DFT results

GeCO₄ [Cc] by GGA-PBE → E_form -1.18 eV atom⁻¹
W3NbGeSi7 [Imm2] by SevenNet-0 (machine-learned potential) → E_form -0.38 eV atom⁻¹
SnMgO₂ [P4mm] by LDA → E_form -1.82 eV atom⁻¹
Ba₂ZrTiO₆ [P4mm] by GGA-PBE (remark: doubtful: it includes the strain energy of another functional's geometry) → E_form -3.16 eV atom⁻¹
TiNbCo6 [P4/mmm] by SCAN (remark: doubtful: it includes the strain energy of another functional's geometry) → E_form -0.08 eV atom⁻¹
GeO₂ (germanium oxide) [Pccn] by GGA-PBEsol → E_form -1.56 eV atom⁻¹; vs observed: GeO2 (phase not stated): formation enthalpy = -580 kJ/mol, or -2.004 eV/atom (298 K)
WCr₃O₁₂ [Pm] by rVV10 → E_form -1.83 eV atom⁻¹
Ca₂Mg₄PBi₃ [P3m1] by GGA-PBEsol → E_form -0.63 eV atom⁻¹
PbCdSeTe [P3m1] by PET-OMat-S (machine-learned potential) → E_form -0.43 eV atom⁻¹
K₂TaNbSe₆ [Pmm2] by GGA-PBE → E_form -0.80 eV atom⁻¹
AgSb₂ [P2₁/c] by MACE-MPA-0 (machine-learned potential) → E_form 0.09 eV atom⁻¹
Sn₃Ge₂SiN₈ [C2/m] by PET-OMat-S (machine-learned potential) → E_form -0.02 eV atom⁻¹
LiNbO3-type manganese(II) titanate by GGA-PBEsol (remark: not the ground state) → E_form -2.44 eV atom⁻¹; vs observed: MnTiO3 (hexagonal, R-3): formation enthalpy = -1359 kJ/mol (298 K)
HfSn₂STe₄Se, 2D form by SevenNet-0 (machine-learned potential) (remark: doubtful: it relaxed to a cell whose proportions differ from the given one's by over 8%) → E_form -0.51 eV atom⁻¹
WSeO₆ [Pmma] by GGA-PBE → E_form -1.03 eV atom⁻¹
SiC (silicon carbide) [P3m1] by PET-OMAD-S (machine-learned potential) → E_form -0.27 eV atom⁻¹; vs observed: SiC (β, cubic, F-43m): formation enthalpy = -65.3 kJ/mol (298 K)
HfNbWC₃ [P3m1] by r²SCAN → E_form -0.59 eV atom⁻¹
RuIr3Si8 [Cmmm] by GGA-PBE (remark: doubtful: it includes the strain energy of another functional's geometry) → E_form -0.36 eV atom⁻¹
beta-Ge3N4 [P63/m] by PBEsol+D3(BJ) (remark: doubtful: it includes the strain energy of another functional's geometry) → E_form -0.25 eV atom⁻¹; vs observed: Ge3N4 (phase not stated): formation enthalpy = -15.1 kcal/mol (298 K)
Zn₆WO₈ [Fm3̄m] by LDA → E_form -1.53 eV atom⁻¹
ordered Ga₀.₃₇₅Al₀.₆₂₅N [P3m1], P3m1 order with 25% unlike pairs by LDA (remark: doubtful: it includes the strain energy of another functional's geometry) → E_form -1.32 eV atom⁻¹
Te₂Ta₂O₉ [Fdd2] by r²SCAN (remark: doubtful: it includes the strain energy of another functional's geometry) → E_form -2.12 eV atom⁻¹
Tb₂Mn₁₁Fe₆ [R3̄m] by GGA-PBE → E_form 0.05 eV atom⁻¹
GaBAl₄N₆ [Cm] by GGA-PBE (remark: doubtful: it includes the strain energy of another functional's geometry) → E_form -1.02 eV atom⁻¹